First-principles data

[MACE-MPA-0 (machine-learned potential)] Ti2Ni2AlBi (I-42d): V/N = 17.3 Å^3/atom
[revTPSS] Zr2S3 (P-31c), neutral Xe interstitial, 40-atom cell: average DOS within approximately ±0.4 eV of the Fermi level = 0.507 states/eV per atom
[LDA] Hg3ZnS4, (010) film, about 8 Å thick (on the ordered crystal's own axes), with Se for the outermost S: electron affinity (EA) = 4.58 eV
[r²SCAN] four-layer hexagonal barium ruthenate, iron incorporated on the ruthenium sublattice (Fe(Ru)), 1-in-8 replacement (remark: doubtful: the cells may be in different spin or electronic states, so their differences needn't come from the stated change): lattice parameter along the a axis = 5.749 Å, lattice constant c = 9.554 Å, per-atom volume change ΔV/V0 = 1.460 %
[PBEsol] Sc4CSe3 (Cmmm), neutral interstitial selenium (Se(i)), 32-atom simulation cell: average DOS within approximately ±0.4 eV of the Fermi level = 0.342 states/eV per atom
[SevenNet-0 (machine-learned potential)] RuRh4 (I4/m): V/N = 14.2 Å^3/atom
[LDA] Sr2PtNSb (P4/mmm), yttrium incorporated on the strontium sublattice (Y(Sr)), 1-in-12 replacement: average DOS within approximately ±0.4 eV of the Fermi level = 0.343 states/eV per atom
[r2SCAN+SOC] (100) CaZn2GaAl surface (I-4m2), 10.1 Å thick layer (remark: doubtful: it includes the strain energy of another functional's geometry): γ_surf = 1.07 J/m^2
[PBEsol] (010) La3ScO6 surface (Amm2), 4.7 Å thick layer: electron affinity (EA) = 2.75 eV
[r2SCAN+D3(BJ)-ATM] ZrSnS3Se (Pmn21): formation energy from the elements = -1.12 eV per atom
[PBEsol] CrFeRh4Ga2 (P4/mmm): average DOS within approximately ±0.4 eV of the Fermi level = 0.903 states/eV per atom, spin polarization ratio near the Fermi energy = -2.65 %, largest on-site spin moment = 3.229 μ_B
[rev-vdW-DF2] Rh2CuAl (Fm-3m), (110) surface, 4.2 Å film: vacuum work function = 5.11 eV
[HISS+SOC] (010) Sc3PTe surface (P21/m), 5.8 Å thick layer: average DOS within approximately ±0.2 eV of the Fermi level = 0.564 states/eV per atom
[rev-vdW-DF2] Nb3Mo3CoAl (R3), gold incorporated on the cobalt sublattice (Au(Co)), 1-in-4 replacement (remark: doubtful: it includes the strain energy of another functional's geometry): energy of substitution = -0.21 eV
[HSE06] (11-20) CsLiZrF6 surface (P312), 5.5 Å thick layer: electron affinity (EA) = 1.66 eV
[EV93] Fe2CoGe (F-43m), Ru substituting for Ge, 1 in 8 (remark: doubtful): total spin magnetic moment of the cell = 44.76 μ_B